Simulation summary

Within HSE06 + one-dimensional multiphonon theory, an iridium atom occupying an indium lattice site in InP (spin-polarized, total moment 1 μB at charge state +1 and 2 μB at charge state 0) (remark: the spin is unsure; from an extrapolated curve; other routes probably dominate; such values missed their lab check badly, and real capture can be far faster) is found to have a direct multiphonon-emission cross section for valence-band hole capture at 450 K, q = 0 of 5.4e-18 cm², a hole capture coefficient C<sub>p</sub> at 300 K by direct multiphonon capture, initial charge state 0 of 4.8e-12 cm³/s and an activation energy of the hole capture cross section near 300 K for charge state 0 of 0.18 eV.